{"formula": "Pb2SSe", "sg": "P4/nmm", "xc": "r²SCAN", "lattice constant a [Å]": 4.298, "lattice constant c [Å]": 12.18, "density [g/cm³]": 7.758, "mean distance to the nearest neighbour [Å]": 2.992, "shortest distance from S to its first shell of neighbours [Å]": 2.959, "longest distance from S to its first shell of neighbours [Å]": 3.039}
{"formula": "Al8MoTi3", "sg": "No. 38", "xc": "r²SCAN", "lattice constant a [Å]": 7.888, "lattice constant b [Å]": 3.889, "lattice constant c [Å]": 12.10, "density [g/cm³]": 4.074, "mean distance to the nearest neighbour [Å]": 2.690, "shortest distance from Ti to its first shell of neighbours [Å]": 2.690}
{"formula": "MgCdZn2O4", "sg": "P3m1", "case": "P3m1 order with 20% unlike pairs", "xc": "GGA-PBEsol", "lattice constant a [Å]": 3.309, "lattice constant c [Å]": 10.86, "density [g/cm³]": 5.346, "mean distance to the nearest neighbour [Å]": 1.990}
{"formula": "Ge2Th3", "sg": "No. 127", "case": "-2.25% biaxial strain in the (001) plane", "experimental value": "unstrained Ge2Th3 (Th3Si2 type, P4/mbm): density 10.54 g/cm³ (X-ray); unstrained Ge2Th3 (tetragonal, P4/mbm): a = 7.97, c = 4.17 Å", "xc": "r²SCAN", "lattice constant a [Å]": 7.818, "lattice constant c [Å]": 4.256, "density [g/cm³]": 10.74, "mean distance to the nearest neighbour [Å]": 2.910, "shortest distance from Th to its first shell of neighbours [Å]": 3.081, "longest distance from Th to its first shell of neighbours [Å]": 3.575}